Simulation summary

When hole-type charge carriers in Sr4BiSbO [I4mm] is calculated with HSE06 + SOC, the (S²σ/τ)_max at T = 300 K subject to abs(S) ≥ 100 μV/K is 4.2 ×10¹⁰ W/(m K² s).
We ran HSE06 + SOC on hole-type charge carriers in YAgTe2 [P-42_1m] and found that its (S²σ/τ)_max at T = 300 K subject to abs(S) ≥ 100 μV/K is 5.5 ×10¹⁰ W/(m K² s) and its (S²σ/τ)_max at T = 600 K subject to abs(S) ≥ 100 μV/K is 19 ×10¹⁰ W/(m K² s).
We ran HSE06 + SOC on hole-type charge carriers in YbClF [P4/nmm] (remark: The holes are so heavy that they may hop rather than move in bands, which the calculation assumes) and found that its maximum S²σ/τ at 300 K is 1.4 ×10¹⁰ W/(m K² s), its maximum S²σ/τ at 600 K is 0.89 ×10¹⁰ W/(m K² s) and its maximum S²σ/τ at 900 K is 0.64 ×10¹⁰ W/(m K² s).
We ran HSE06 + SOC on electrons in the conduction band of Sr2ZnGe2O7 melilite and found that its maximum S²σ/τ at 300 K is 2.6 ×10¹⁰ W/(m K² s), its maximum S²σ/τ at 600 K is 7.2 ×10¹⁰ W/(m K² s) and its maximum S²σ/τ at 900 K is 13 ×10¹⁰ W/(m K² s).
When hole-type charge carriers in ZnIn2SeS3 [P1] is calculated with HSE06 + SOC, the maximum S²σ/τ at 300 K is 10 ×10¹⁰ W/(m K² s), the maximum S²σ/τ at 600 K is 35 ×10¹⁰ W/(m K² s) and the maximum S²σ/τ at 900 K is 60 ×10¹⁰ W/(m K² s).
We ran r2SCAN + SOC on hole-type charge carriers in cubic Rb2KGaF6 (remark: The holes are so heavy that they may hop rather than move in bands, which the calculation assumes) and found that its maximum S²σ/τ at 300 K is 16 ×10¹⁰ W/(m K² s), its maximum S²σ/τ at 600 K is 15 ×10¹⁰ W/(m K² s) and its maximum S²σ/τ at 900 K is 13 ×10¹⁰ W/(m K² s).
We ran DFT-HSE06 on hole-type charge carriers in thulium oxysulfide [P-3m1] and found that its maximum S²σ/τ at 300 K is 18 ×10¹⁰ W/(m K² s), its maximum S²σ/τ at 600 K is 34 ×10¹⁰ W/(m K² s) and its maximum S²σ/τ at 900 K is 49 ×10¹⁰ W/(m K² s).
We ran r2SCAN + SOC on electrons in the conduction band of C6H15NO8 [P2_1] (remark: The electrons are so heavy that they may hop rather than move in bands, which the calculation assumes) and found that its maximum S²σ/τ at 300 K is 5.6 ×10¹⁰ W/(m K² s), its maximum S²σ/τ at 600 K is 5.1 ×10¹⁰ W/(m K² s) and its maximum S²σ/τ at 900 K is 3.9 ×10¹⁰ W/(m K² s).
When electrons in the conduction band of Ag2HgSiSe2S2 [C2] is calculated with HSE06 + SOC, the (S²σ/τ)_max at T = 600 K subject to abs(S) ≥ 100 μV/K is 4.7 ×10¹⁰ W/(m K² s) and the (S²σ/τ)_max at T = 900 K subject to abs(S) ≥ 100 μV/K is 10 ×10¹⁰ W/(m K² s).
We ran r2SCAN + SOC on hole-type charge carriers in NaNbO2F2 [P2_1/c] (remark: The holes are so heavy that they may hop rather than move in bands, which the calculation assumes) and found that its maximum S²σ/τ at 300 K is 15 ×10¹⁰ W/(m K² s), its maximum S²σ/τ at 600 K is 16 ×10¹⁰ W/(m K² s) and its maximum S²σ/τ at 900 K is 17 ×10¹⁰ W/(m K² s).
When holes in Rb2Hg2PdCl8 [C2/m] is calculated with HSE06 + SOC, the maximum S²σ/τ at 300 K is 5.9 ×10¹⁰ W/(m K² s), the maximum S²σ/τ at 600 K is 4.5 ×10¹⁰ W/(m K² s) and the maximum S²σ/τ at 900 K is 3.6 ×10¹⁰ W/(m K² s).
When hole-type charge carriers in willemite (zinc silicate) is calculated with r2SCAN + SOC (remark: The holes are so heavy that they may hop rather than move in bands, which the calculation assumes), the maximum S²σ/τ at 300 K is 5.5 ×10¹⁰ W/(m K² s), the maximum S²σ/τ at 600 K is 8.2 ×10¹⁰ W/(m K² s) and the maximum S²σ/τ at 900 K is 8.4 ×10¹⁰ W/(m K² s).
When hole-type charge carriers in Ag3InGa2Se6 [I-4] is calculated with r2SCAN + SOC (remark: The undoped crystal's own electrons and holes change the coefficient by 10 μV/K or more up to 10¹⁹ per cm³ at 900 K, and the second set's often at heavier doping and lower temperature too. Those values, of which some even have their sign reversed, hang on the gap, and on giving electrons and holes the same relaxation time. r2SCAN usually makes a gap too narrow. HSE06 gives these bands a gap of 1.21 eV), the (S²σ/τ)_max at T = 300 K subject to abs(S) ≥ 100 μV/K is 5.5 ×10¹⁰ W/(m K² s).
We ran r2SCAN + SOC on hole-type charge carriers in Ca3LaRhO6 [R-3c] and found that its maximum S²σ/τ at 300 K is 13 ×10¹⁰ W/(m K² s), its maximum S²σ/τ at 600 K is 17 ×10¹⁰ W/(m K² s) and its maximum S²σ/τ at 900 K is 19 ×10¹⁰ W/(m K² s).
We ran r2SCAN + SOC on electrons in the conduction band of Ag3(PF6)F2 [C222] and found that its maximum S²σ/τ at 300 K is 3.8 ×10¹⁰ W/(m K² s), its maximum S²σ/τ at 600 K is 10 ×10¹⁰ W/(m K² s) and its maximum S²σ/τ at 900 K is 17 ×10¹⁰ W/(m K² s).
We ran r2SCAN + SOC on holes in SrZn2P2 [P-3m1] (remark: The undoped crystal's own electrons and holes change the coefficient by 10 μV/K or more up to 10¹⁸ per cm³ at 900 K, and the second set's often at heavier doping and lower temperature too. Those values hang on the gap, and on giving electrons and holes the same relaxation time. r2SCAN usually makes a gap too narrow. HSE06 gives these bands a gap of 1.45 eV) and found that its (S²σ/τ)_max at T = 300 K subject to abs(S) ≥ 100 μV/K is 6.7 ×10¹⁰ W/(m K² s) and its (S²σ/τ)_max at T = 600 K subject to abs(S) ≥ 100 μV/K is 24 ×10¹⁰ W/(m K² s).
When hole-type charge carriers in C14H6AgN7O3 [Cm] is calculated with r2SCAN + SOC, the maximum S²σ/τ at 300 K is 12 ×10¹⁰ W/(m K² s), the maximum S²σ/τ at 600 K is 15 ×10¹⁰ W/(m K² s) and the maximum S²σ/τ at 900 K is 15 ×10¹⁰ W/(m K² s).
We ran HSE06 + SOC on holes in BaCu4S3 [Cmcm] and found that its maximum S²σ/τ at 300 K is 5.1 ×10¹⁰ W/(m K² s), its maximum S²σ/τ at 600 K is 13 ×10¹⁰ W/(m K² s) and its maximum S²σ/τ at 900 K is 23 ×10¹⁰ W/(m K² s).
We ran r2SCAN + SOC on holes in NaYTiO4 [Pbcm] and found that its (S²σ/τ)_max at T = 300 K subject to abs(S) ≥ 100 μV/K is 4.5 ×10¹⁰ W/(m K² s).
We ran HSE06 + SOC on electrons in the conduction band of InGa2N3 [Cc] and found that its maximum S²σ/τ at 300 K is 1.6 ×10¹⁰ W/(m K² s), its maximum S²σ/τ at 600 K is 4.3 ×10¹⁰ W/(m K² s) and its maximum S²σ/τ at 900 K is 7.7 ×10¹⁰ W/(m K² s).
When hole-type charge carriers in ordered Hf0.75Zr0.25S2 [R-3m] is calculated with r2SCAN + SOC (remark: The undoped crystal's own electrons and holes change the coefficient by 10 μV/K or more up to 10¹⁸ per cm³ at 900 K, and the second set's often at heavier doping and lower temperature too. Those values hang on the gap, and on giving electrons and holes the same relaxation time. r2SCAN usually makes a gap too narrow. HSE06 gives these bands a gap of 1.69 eV), the maximum S²σ/τ at 300 K is 15 ×10¹⁰ W/(m K² s), the maximum S²σ/τ at 600 K is 36 ×10¹⁰ W/(m K² s) and the maximum S²σ/τ at 900 K is 62 ×10¹⁰ W/(m K² s).
When hole-type charge carriers in ordered ZnSe0.5S0.5 [R3m] is calculated with HSE06 + SOC, the (S²σ/τ)_max at T = 300 K subject to abs(S) ≥ 100 μV/K is 4.4 ×10¹⁰ W/(m K² s) and the (S²σ/τ)_max at T = 600 K subject to abs(S) ≥ 100 μV/K is 20 ×10¹⁰ W/(m K² s).
When holes in Ba2Ga2SiO7 [P21] is calculated with HSE06 + SOC (remark: The holes are so heavy that they may hop rather than move in bands, which the calculation assumes), the maximum S²σ/τ at 300 K is 7.1 ×10¹⁰ W/(m K² s), the maximum S²σ/τ at 600 K is 6.4 ×10¹⁰ W/(m K² s) and the maximum S²σ/τ at 900 K is 5.4 ×10¹⁰ W/(m K² s).
We ran HSE06 + SOC on hole-type charge carriers in Na2CdSnS4 [I-4] and found that its (S²σ/τ)_max at T = 300 K subject to abs(S) ≥ 100 μV/K is 4.2 ×10¹⁰ W/(m K² s).